{"compound": "freestanding (001)-oriented HfO2 thin film 6 cation layers thick, cut from the ferroelectric orthorhombic Pca2_1 phase", "system": "polar axis [001], 1×2 slab with 2 OH⁻ added to the positively poled face and 2 H⁺ to the negatively poled face, 2 Hf replaced by Lu and 1 O removed per 52 Å² cell, Lu in the outermost cation layer of the negatively poled face", "method": "LDA on r2SCAN+rVV10 geometries", "remark": "not checked against measurements", "solution energy (taking up bixbyite Lu2O3 and giving off monoclinic HfO2) [eV per Lu]": -0.383}